Calculated properties

GGA-PBEsol predicts that ThLa2CaN4(100) surface (space group No. 139) (7.7 Å thick) has a CBM depth below vacuum of 1.72 eV.
r2SCAN meta-GGA predicts that the (100) surface of SrZnAsF (space group P4/nmm) (6.1 Å film) has a CBM depth below vacuum of 2.77 eV.
HSE06 hybrid DFT predicts that a two-dimensional (2D) nanosheet of CdGeBr4 (space group No. 12) (thickness 1 layer) has a CBM depth below vacuum of 3.37 eV.
r2SCAN+D4 gives Zn3SeTe2(010) surface (space group No. 9) (18.8 Å thick) a CBM depth below vacuum of 3.51 eV.
GGA-PBEsol gives the (010) surface of Rb2Au2SeTe (space group Amm2) (10.5 Å film) (remark: doubtful: the cells may differ in a second way, such as a distortion that only some of them made, so their differences needn't come from the stated change) a CBM depth below vacuum of 2.64 eV.
GGA-PBEsol predicts that AlInSe2(11-20) surface (space group No. 160) (7.4 Å thick) has a CBM depth below vacuum of 4.60 eV.
r2SCAN meta-GGA predicts that a sheet of Bi3InSb2Te9 (remark: doubtful) has a CBM depth below vacuum of 4.53 eV.
MS-B86bl predicts that CoCs3H6(110) surface (space group No. 225) (12.4 Å thick) has a CBM depth below vacuum of 0.92 eV.